Simulation summary

## I/Ir(111) with 5.2 I atoms nm⁻² adsorbed on the originally clean surface, surface area of 0.76 nm² per cell
r2SCAN+rVV10 results
remark: from a provisional projection
mean ICOHP of the intact Ir–Ir back bonds before modification, for surface Ir bonded to 1 I of the added atoms: -1.53 eV
post-modification mean ICOHP of surviving Ir-Ir back bonds at surface Ir bonded to 1 added I: -1.49 eV